DFT results

Calculations on He at a vacancy trap on the N sublattice of TaN (P-62m, hexagonal) (He adjacent to 3 Ta and 1 N) with DFT-r2SCAN yield a shortest He-Ta distance of 1.77 Å, a shortest He-N distance of 1.94 Å and a distance of He from the nearest ideal N site (a vacated one) of 1.11 Å.